Calculated properties

* SnPtSSe3 (space group P3m1): r2SCAN+D3(BJ) lattice parameter along the a axis 3.729 Å, unit-cell parameter c 11.50 Å
* WMoO6 (space group P4mm), F substituting for O (next to 1 W), 1 in 24: GGA-PBEsol lattice parameter along the a axis 5.314 Å, unit-cell parameter c 3.950 Å, mean shortest interatomic distance from the doping site 1.995 Å, volumetric strain based on volume per atom 0.042 %